Calculations on the formation of 2 NH<sub>2</sub>* from N<sub>2</sub>H<sub>4</sub>* on Mo(321) at a precoverage of 12.6 NH nm⁻² (lateral cell area: 1.11 nm²) with harmonic transition-state theory on optB88-vdW//rev-vdW-DF2 (remark: the same calculation in rev-vdW-DF2 missed its lab check on clean surfaces' barriers; the barrier may be too high, as the path starts above the reactants' lowest state) yield a log10 of the forward rate coefficient in s⁻¹ at 200 °C of 7.5, a log10 of the forward rate coefficient in s⁻¹ at 300 °C of 8.4, a log10 of the forward rate coefficient in s⁻¹ at 400 °C of 9.0 and a log10 of the site-normalized backward rate constant in s⁻¹ at unit coverages, 300 °C of -25.6.

Calculations on a pair made of a N substitutional on O and a N substitutional on O (NO–NO) in quartz-type germanium dioxide (charge -1, spin 1/2, about C1 symmetry, nucleus: N with 2 Ge at 1.75 Å, part of the defect, 2.83 Å from the atom with the most spin) with hybrid DFT (HSE06) (remark: this charge is never the stable one) yield a principal component of A(¹⁴N) with the smallest absolute value of 39.4 MHz, a principal component of A(¹⁴N) with the second-largest magnitude of 39.7 MHz, a largest-magnitude principal value of the ¹⁴N hyperfine tensor of 53.0 MHz and a core-polarization contribution to the ¹⁴N isotropic hyperfine coupling constant of -3.76 MHz.

With DFT (PBEsol), we obtain for a cluster of 6 Mg atoms on adsorbate-free tetragonal W<sub>2</sub>N(001) isostructural with β-Mo<sub>2</sub>N (most favorable stacked or standing-up configuration) (remark: the surface is metastable, as it has a lower form) a smallest Mg-Mg separation within the cluster of 3.04 Å, a shortest interatomic distance to N in the surface of 2.16 Å, a Σq_Bader over the cluster atoms of 5.16 e, a cluster-projected net spin moment, Hirshfeld scheme of 0.0 μB and a cluster–substrate binding energy excluding the relaxation of the detached cluster (positive = bound) of 10.57 eV.

With rev-vdW-DF2, we obtain for c-C(O)CCHCHCCCH<sub>2</sub>CH<sub>2</sub>/Ir(100) (remark: this method missed its lab check) a formation energy referenced to gas-phase H<sub>2</sub>O, CH<sub>4</sub> and H<sub>2</sub> of 7.10 eV.

Calculations on an O atom (bonded to 3 Ga; 2.93 Å from the defect) at an O vacancy (charge +2; the missing O was bonded to 3 Ga; nearest metals Ga at 2.2 Å, Ga at 2.3 Å, Ga at 2.3 Å, Ga at 3.4 Å and In at 3.4 Å) in a-InGaO (In:Ga = 1:5) with DFT (r2SCAN) (remark: such values missed their lab check; a learned potential made the glass) yield an oxygen-17 quadrupolar coupling C_Q of 3.60 MHz and an asymmetry parameter η of the electric field gradient tensor of 0.51.

Calculations on the etch step *In + *AsH2 + HBr(g) → *In-Br + AsH3(g) (HBr turning AsH2 into AsH3; once the site has reacted with 2 HBr) on (110) face of InAs with no preadsorbed species (1.57 nm² slab model) with RPBE//r²SCAN+rVV10 (remark: not checked against measurements; a higher saddle may lie on the way; a lower path may exist; includes a rearrangement after desorption; the saddle covers only a later part of the step) yield an overall activation barrier including desorption (largest uphill energy difference from any state to a later one) of 0.60 eV.

Calculations on interstitial W (W<sub>i</sub>) in MgZn<sub>3</sub>Se<sub>4</sub> (space group P-43m) (ordered phase of the alloy) with DD-RSH-CAM (remark: a lower state may be missing; spin-orbit coupling matters here, and is left out; less sure for a partly filled d or f shell; this method missed its lab check) yield an acceptor ionization energy (0/-) of 3.23 eV and a (0/-) charge transition level below the CBM of 0.14 eV.

With HSE06 ΔSCF on r²SCAN geometries, we obtain for a pair made of interstitial Cu and a Ge substitutional on Si (Cu<sub>i</sub>–Ge<sub>Si</sub>) in α-quartz silica (space group P3<sub>2</sub>21) (charge +1, atom: O with 1 Si at 1.66 Å, 1 Ge at 1.79 Å and 1 Cu at 1.92 Å, 1.8 Å from the defect) (remark: such values missed their lab check) an O 1s core-electron binding energy shift (ΔCEBE) relative to the pristine lattice of 1.53 eV.

Calculations on an ordered monolayer of the phosphonic acid C11H23O3P (R-PO(OH)2 → RPO3H* + H*, R = undec-10-enyl, H* on a surface anion) on bare wurtzite ZnO(10-10) with optB88-vdW on rev-vdW-DF2 geometries (remark: not checked against measurements; a small difference, which magnifies errors; at one density or more, a proton has passed between the heads, so the equation gives their average form) yield a ΔE per added molecule (2.98 → 3.98 molecules/nm², ΔE < 0 favorable) of -3.3 eV.

With PBEsol on rescaled r²SCAN geometries, we obtain for an isolated 3.08 nm thick (100) slab of tantalum nitride (space group Fm-3m) (14-layer slab) (remark: this method missed its lab check on elements' work functions; partly reconstructed from the ideal cut) a work function Φ of 3.23 eV.

Calculations on a Cl atom (in Cl2Si; bonded to Si; one of 2 alike) of the adsorbed product of the step O-H* + O-SiCl3* → (O)2SiCl2* + HCl (earlier: SiCl4 binds at O-H and loses Cl as HCl) on amorphous InGaZnO<sub>4</sub> with a surface OH density of 6.9 nm⁻² (adsorbate coverage of 0.86 per nm²) with PBEsol ΔSCF on r²SCAN+rVV10 geometries (remark: not checked against measurements; one small patch, and a learned potential made the glass; the surface is metastable, as it has a lower form; the product may have lower forms) yield a Cl 2p3/2 BE shift (reference: Cl attached to Si in SiCl<sub>4</sub> vapor) of -1.93 eV.

With ωB97X-D3(BJ), we obtain for the protolytic elimination of CH<sub>4</sub> from Ga(CH<sub>3</sub>)(OH)<sub>2</sub> + H<sub>2</sub>O to form Ga(OH)<sub>3</sub> in the gas phase an entropy of reaction at 298 K and 1 bar of -28.7 J/(mol K) and a reaction zero-point energy change ΔE<sub>ZPE</sub> of 2.9 kJ/mol.

With HISS, we obtain for an As dangling bond (backed by two Ga and one As) with added NH2 near the interface of Al2O3 on As-terminated GaAs(001) (1.2 Å inside GaAs from interface 2, where its bottom As-terminated (001) surface meets Al<sub>2</sub>O<sub>3</sub>) (remark: one site in one model; the site was built around H, so may be tight; a lower structure may be missing; the passivant also bonds to other atoms; not checked against measurements) a reaction energy for passivation exchanging atoms with gas-phase N<sub>2</sub> and H<sub>2</sub>, Fermi level at mid-gap of GaAs, exothermic negative of -0.45 eV and an energy of passivation by NH<sub>3</sub> with release of 1/2 H<sub>2</sub> (exothermic if negative), Fermi level at mid-gap of GaAs of 0.78 eV.

With DFT (r2SCAN), we obtain for N on O's site in rutile SnO2 (space group P42/mnm) (net spin 2 μB at charge +1 and 1 μB at charge 0) (remark: one charge is never the lowest (negative U); one charge would lose its carrier to a band; such values missed their lab check) a Franck–Condon shift d<sub>FC</sub> in charge state 0, from the geometry of charge state +1 of 0.79 eV.

Calculations on the etch step HBr(g) → Br (on 1 Si) + H (on 1 N) (HBr splitting its H-Br bond, starting over Si and N) on clean (10-10) face of beta-Si<sub>3</sub>N<sub>4</sub> (1.32 nm² slab model) with HSE06-D3(BJ)//r²SCAN+rVV10 (remark: not checked against measurements) yield an E<sub>act</sub> (adsorbed reactants → TS) of 0.28 eV, a ΔE‡ measured from the separated reactants of -0.50 eV and a reverse activation barrier of 1.67 eV.

With r²SCAN+rVV10//rev-vdW-DF2, we obtain for *SiF<sub>3</sub>CH<sub>3</sub> → *SiF<sub>2</sub>CH<sub>3</sub> + *F on Mo<sub>5</sub>Si<sub>3</sub>(110) (Si-terminated) (remark: not checked against measurements) a reaction energy with each species adsorbed separately of -0.18 eV.

Calculations on solid Cr(py)(CO)3 (molecular crystal, space group P21/c, 4 formula units per primitive cell) with r²SCAN+rVV10//rev-vdW-DF2 (remark: the same calculation in rev-vdW-DF2 missed its lab check on differences between like compounds) yield a ΔE<sub>sub</sub> (static, no vibrations) of 108.7 kJ/mol and a Δ<sub>sub</sub>H at 298 K of 102.3 kJ/mol.

Calculations on monolayer SnSe2 on a polar monolayer of α-In2Se3-type Al2Se3 (1×1 on 1×1 cells, the polar layer strained to fit, as the polar layer's dipole switches from away from SnSe2 to toward it) with rev-vdW-DF2 with spin-orbit coupling (remark: not checked against measurements; rough, as the gap is nearly or fully closed) yield a change in the SnSe<sub>2</sub> conduction band edge measured from the polar layer's conduction band edge of -1.591 eV and a relative electrostatic potential shift ΔV<sub>avg</sub> (SnSe<sub>2</sub> atomic-site average minus polar-layer atomic-site average) of 1.411 V.

Calculations on a free-standing 4-cation-layer (10-10) slab of hexagonal P-3m1 La<sub>2</sub>O<sub>3</sub> (3.9 × 3.9 × 6.1 Å cell setting, 2×1 lateral supercell, uptake of 2 HF per 48 Å² of each surface) with HSE06 on r²SCAN+rVV10 geometries (remark: not checked against measurements) yield a surface energy σ (mean of both faces, relative to the crystal and free HF at 0 K) of -0.60 J m-2 and a film energy relative to the bulk hexagonal (P-3m1) phase and free HF molecules at 0 K of -223.0 meV per cation.

With rev-vdW-DF2, we obtain for W(ads) on tetragonal WSi<sub>2</sub>(112) with Si termination and 14.5 F(ads) per nm² already present (lateral cell area: 1.24 nm²) (remark: the surface itself rearranges; the layer rearranges into a lower form than its reference; an adsorbed state may be short-lived; the layer has a lower arrangement that the search missed; may include a further rebuilding of the surface) a net adsorbate charge (Bader partitioning of the electron density) of 0.81 e, a ΔΦ (after minus before adsorption) of -0.18 eV and an ω<sub>max</sub> of the adsorbate (harmonic) of 196 cm^-1.

Calculations on a lone HF molecule on free-standing graphene with a one-ring nanopore of six missing atoms with RPBE-D3(0) on r²SCAN+rVV10 geometries (remark: r2SCAN+rVV10 missed its lab check on the few such cases measured; the molecule can also react with the sheet) yield an E(physisorbed system) − E(clean surface) − E(free adsorbate) of -0.230 eV.

With DFT (r2SCAN), we obtain for a pair made of a Te substitutional on As and a C substitutional on As (TeAs–CAs) in cubic aluminum arsenide (charge state 0) a Bader effective charge of an individual Al atom at a distance of 1.4 Å from the defect center of 2.04 e, a mean Bader charge on 2 Al atoms at 2.8 Å from the defect centre of 2.06 e, a mean Bader charge on 2 Al atoms at 3.4 Å from the defect centre of 1.97 e, a Bader effective charge of an individual Al atom at a distance of 3.8 Å from the defect center of 2.06 e, a mean Bader charge on 2 As atoms at 4.4 Å from the defect centre of -1.98 e and a Bader effective charge of an individual Al atom at a distance of 4.5 Å from the defect center of 1.97 e.

With r²SCAN with semicore states, we obtain for an O atom (bonded to 3 In and 1 Zn at 1.99 to 2.43 Å) in a-InZnO (In:Zn = 1:2) (pristine structure from quench run 7) (remark: such values missed their lab check; a learned potential made the glass) an oxygen-17 quadrupolar coupling C_Q of 3.05 MHz.

Calculations on lanthanum in place of an zirconium atom in amorphous Zr<sub>41</sub>Si<sub>11</sub>N<sub>48</sub> (averaged over sites) with RPBE on r²SCAN geometries (remark: not checked against measurements; a learned potential made the glass) yield a substitution energy with bulk La and bulk Zr as reference states of 1.20 eV.

With PBEsol on rescaled r²SCAN geometries, we obtain for interstitial H paired with Ti substituting for Rh in rhodium (space group Fm-3m) (108-site supercell, pair separation 4.27 Å, 1 common host neighbor, H coordinated by 6 Rh) (remark: not checked against measurements) an E<sub>bind</sub> (> 0 attractive, < 0 repulsive) of 0.019 eV.

Calculations on the ligand transfer F* + SiCl4 → Cl* + SiFCl3, which hands Cl to a top Hf atom (originally bonded to 6 F; already with 1 Cl in place of as many F) on HfF4(100) (1.52 nm² cell) with RPBE//r²SCAN+rVV10 (remark: r2SCAN+rVV10 missed its lab check on barriers) yield an E(TS) − E(adsorbed state) of 1.14 eV, an energy of the TS referenced to the separated reactants of 1.80 eV, a reverse reaction barrier with the products still adsorbed of 0.87 eV and a maximum energy climb along the path through desorption, from any state to a later one of 1.80 eV.

Calculations on a single N-for-O substitution in an amorphous oxide with cation composition In:Ga:Zn = 5:1:6 (O site originally coordinated by Ga (1.82 Å), Zn (1.85 Å) and In (2.06 Å)) with DD-PBE0 (remark: a learned potential made the glass; not checked against measurements, and a related check on crystals missed; a single hole may be bound too weakly; one site in one model) yield an effective two-electron correlation energy (U_eff) of -0.22 eV.

With PBEsol on HSE06 geometries, we obtain for a pair made of a Ti substitutional on Al and a Ca substitutional on Al (TiAl–CaAl) in wurtzite aluminum nitride (space group P6<sub>3</sub>mc) (charge -1, spin 1/2, about Cs symmetry, nucleus: Al with 4 N at 1.86 to 1.90 Å, 3.12 Å from the atom with the most spin, mean of 2 alike) a ²⁷Al C<sub>Q</sub> of -2.48 MHz and a Voronoi spin population of the atom of 0.013 electrons.

With DFT (PBEsol), we obtain for the band of the bend of CH bonded to two C (mixed with the C-C stretch of CH bonded to two C; the 4th highest in wavenumber of 9 such; one mode per cell) at the reacting site after the step O-H* + SiPh(OMe)3 → O-SiPh(OMe)2* + MeOH on hydroxylated α-Al2O3(0001), with 15.3 bridging OH per nm² (1.4 nm² cell) (remark: not checked against measurements; the product may have lower forms) an infrared intensity I<sub>⊥</sub> (per cell, field perpendicular to the surface plane) of 0.4 km/mol.

Calculations on Si on P's site at the Al core of the 30° Shockley partial in AlP (space group F-43m) (Burgers vector 1/6⟨112⟩, line along ⟨110⟩, glide plane (111), core structure: glide set, with its core atoms paired along the line, one defect per 15.5 Å of line) with DFT (r2SCAN) yield a shortest interatomic distance from Si in the bulk crystal (charge state -1) of 2.38 Å and a Löwdin atomic charge on Si in the bulk (q = -1) of -0.44 e.

With r²SCAN on r²SCAN+rVV10 geometries, we obtain for the 6-cation-layer free-standing (001) slab of α-PbO<sub>2</sub>-structured TiO<sub>2</sub> (Pbcn) (4.5 × 5.5 × 4.9 Å cell setting, 2×1 lateral supercell, uptake of 2 HF per 50 Å² of each surface) (remark: not checked against measurements) a surface energy σ (mean of both faces, relative to the crystal and free HF at 0 K) of 0.11 J m-2 and an adsorption energy per HF relative to the bare film (negative if favorable) of -1.865 eV.

With HSE06 at r²SCAN's lattice, we obtain for a C substitutional on O (CO) in ferroelectric orthorhombic hafnium oxide (q = +2, 4-coordinate O site, point group C1) an average C–O bond length over 2 bonds to the defect C of 1.481 Å.